DFT results

- Ca8Pt7CF48 [R-3], (10-11) surface: r2SCAN (remark: perhaps lowered by a distortion) E_surf 0.2 J m⁻²
- CuNiMnO4 [P4122], (103) surface: r2SCAN+U (remark: may be polar) E_surf 1.4 J m⁻²